Simulation summary

When Mg$_{3}$ZnO$_{4}$ (space group P4/mmm) is calculated with RPBE+D3, the energy relative to the R-3m phase is 0.70 meV atom⁻¹.